non-polar orthorhombic (Pbcn) HfO2 with S on 6.25% of the anion sites (relaxed lattice, Hf32O60S4 simulation cell) was studied in r²SCAN+rVV10, where its mean atomic charge of Hf from Bader analysis equals 2.71 e, its mean atomic charge of O from Bader analysis equals -1.36 e and its mean atomic charge of S from Bader analysis equals -1.19 e.